Simulation summary

Q: What does DFT (PBEsol) give for diffusion of the N vacancy along the Σ5 (210)[001] symmetric tilt grain boundary in rock-salt TiN (remark: not checked against measurements)?
A: The point-defect segregation energy from bulk TiN (negative if exothermic) is -0.01 eV.

Q: What does PBEsol on HSE06 geometries give for the complex formed by a missing O atom and a Nb dopant on a Hf site in baddeleyite-type hafnia (charge -1, spin 1, on the O site with 4 Hf at a mean 2.20 Å, about C1 symmetry, nucleus: Nb with 6 O at 2.12 to 2.26 Å, part of the defect and with the most spin) (remark: transition-metal guests' couplings missed their lab check; the orbital term is left out, and may be large)?
A: The dipolar ⁹³Nb hyperfine coupling T (A∥ = A_iso + 2T) is 22.4 MHz.

Q: What does r²SCAN+rVV10 give for a SrTiO3-based perovskite alloy with 1 Bi on the Sr sublattice and 1 Sc on the Ti sublattice per 8 formula units (one quasi-random cell, stress-free, space group R3, pseudocubic axes a ≤ b ≤ c) (remark: this method missed its lab check; the cell is polar, so this may be a frozen ferroelectric's response; omits the quantum motion that keeps real SrTiO3 non-polar)?
A: The wavenumber of the soft transverse optical phonon polarised along a is 45 cm^-1, the polar soft-mode frequency ω_SM along b is 45 cm^-1, the soft-mode wavenumber along c is 45 cm^-1, the fraction of the a-axis ionic permittivity due to the soft mode is 0.23, the relative weight of the soft mode in the phonon part of the permittivity (E ∥ b) is 0.23 and the soft-mode fraction of the ionic dielectric constant along c is 0.23.

Task: estimate the TASK result for tungsten substituting for gallium together with added fluorine near the amorphous HfO2/amorphous InGaZnO4 interface (distance from interface 1 into the amorphous InGaZnO4: 1.4 Å) (remark: one site in one model; one charge is only metastable; the glass itself may hold the carrier; includes a wider rearrangement of the stack; not checked against measurements).
Answer: (+2/+1) charge transition level above the VBM of amorphous InGaZnO4 2.66 eV

Task: estimate the DD-PBE0 on HSE06 geometries result for a Mn dopant on a Si site in 3C-silicon carbide (3C polytype, charge +1, spin 1, about Td symmetry, nucleus: Si with 4 C at 1.88 to 1.89 Å, 5.34 Å from the atom with the most spin, mean of 12 alike) (remark: may be spin-contaminated).
Answer: N↑ − N↓ in the atom's Voronoi cell 0.000 electrons

Q: What does r²SCAN+rVV10 give for a free-standing (211) slab of antipolar orthorhombic (Pbca) Hf0.5Zr0.5O2 with 5 cation layers (bare slab biaxially strained by -3%, Hf and Zr on alternating cation planes, indices based on a 10.0 × 5.2 × 5.1 Å unit cell) (remark: not checked against measurements)?
A: The average cation Bader charge in cation layer 1 (counted from the surface with the higher vacuum level) is 2.63 e, the average cation Bader charge in cation layer 2 (counted from the surface with the higher vacuum level) is 2.66 e, the average cation Bader charge in cation layer 3 (counted from the surface with the higher vacuum level) is 2.66 e, the average cation Bader charge in cation layer 4 (counted from the surface with the higher vacuum level) is 2.66 e and the average cation Bader charge in cation layer 5 (counted from the surface with the higher vacuum level) is 2.63 e.

Task: estimate the r²SCAN with HSE06 band edges result for interstitial Ag in inverse spinel zinc orthostannate (P4122) (remark: a lower state may be missing; less sure for a partly filled d or f shell; an unsure finite-size correction; the host's gap may be too narrow; the guest may have taken a host atom's site).
Answer: (+3/+2) level relative to the valence band maximum 0.79 eV and (+3/+2) level's depth below the conduction band minimum 2.49 eV

Q: What does r²SCAN+rVV10//rev-vdW-DF2 give for the elementary step Ir(CH2CHCH2)2* + O* → Ir(CH2CHCH2)(CH2CHCH)* + OH* on Ir(100) (remark: this method puts whole depositions too far uphill)?
A: The reaction energy with each species adsorbed separately is -0.52 eV.

Task: estimate the TASK result for a near-interface Ga vacancy, HfO2 on (0001) GaN (1.6 Å into the GaN from interface 2 (N-face (000-1) GaN against HfO2), site bonded to 4 N) (remark: one site in one model; the defect moves or rebonds away from this site; includes a wider rearrangement of the stack; not converged with the cell's size; the same calculation in HSE06 missed its lab check).
Answer: effective correlation energy U for defect charge q = +3 0.50 eV

Q: What does PBEsol on HSE06 geometries give for an O vacancy with 2 La in place of Hf and Zr beside it (charge 0; 0.8 Å into the orthorhombic Hf0.5Zr0.5O2 from the interface; nearest its centre are La at 1.8 Å, O at 1.9 Å and La at 2.1 Å) in a stack of interface model of orthorhombic Hf0.5Zr0.5O2(100) on a-SiO2 (remark: atoms' shifts narrowly missed their lab check; one small model of the interface; the alloy is an ordered stand-in; includes a wider rearrangement of the stack; atoms move off their sites)?
A: The defect-induced initial-state O 1s CLS of a single atom at 1.9 Å from the centre of the defect is -0.18 eV, the defect-induced initial-state O 1s binding-energy shift for one atom 2.6 Å from the defect center (lower-valued of 2 site types at that distance) is -0.41 eV, the defect-induced chemical shift of the oxygen 1s binding energy (initial state, one atom, higher-valued of 2 environments at 2.6 Å from the defect centre) is -0.27 eV, the defect-induced initial-state O 1s CLS of a single atom at 2.7 Å from the centre of the defect is -0.13 eV, the defect-induced initial-state O 1s CLS of a single atom at 2.8 Å from the centre of the defect is 0.83 eV and the defect-induced initial-state O 1s CLS of a single atom at 2.9 Å from the centre of the defect is 0.55 eV.

Task: estimate the rev-vdW-DF2//r²SCAN+rVV10 result for the reaction N-H* + GeMe4 → N-GeMe3* + CH4 (first ligand exchange) on β-Si3N4(0001) surface with 6.0 NH2/nm² and 6.0 NH/nm² (in-plane supercell area of 1.50 nm²) (remark: r2SCAN+rVV10 missed its lab check on barriers).
Answer: E_act (adsorbed reactants → TS) 2.44 eV, transition state energy E_TS referenced to the non-interacting reactants 2.06 eV, reverse barrier from the adsorbed products 2.74 eV and overall energy barrier including desorption (largest rise from any state to a subsequent one) 2.44 eV

Q: What does HSE06 hybrid DFT give for an O vacancy with added N near the interface of amorphous SiO2 on amorphous InGaZnO4 (6.3 Å into the amorphous InGaZnO4 from interface 2) (remark: one site in one model; this method missed its lab check)?
A: The isotropic N-14 hyperfine coupling constant of the atom with the largest spin density, charge state +2 is 31.2 MHz.